With strained cells' stresses (r2SCAN), we obtain for SrMg$_2$P$_2$ (space group P$\bar{3}$m1, no. 164) a P-wave modulus M as provided to AMSET of 119 GPa.

With Boltzmann equation in r2SCAN, we obtain for MgScCrS4 (space group Imma) (remark: without scattering by spins) a max/min LTC anisotropy at 300 K (DFT-r2SCAN + BTE) of 1.07, a smallest principal value of the lattice thermal conductivity tensor at 300 K from the Boltzmann transport equation with r²SCAN of 13.09 W m-1 K-1 and a mean phonon thermal conductivity at 300 K calculated with the r2SCAN functional of 13.42 W m-1 K-1.

Calculations on Li3Ta4O12 (space group P1) with HSE06, on the structure from r2SCAN yield a clamped-ion dielectric permittivity ε(∞) of 4.60.

Calculations on Hf$_2$GaC (space group P6$_3$/mmc, no. 194) with r2SCAN yield a theoretical energy band gap of 0.00 eV.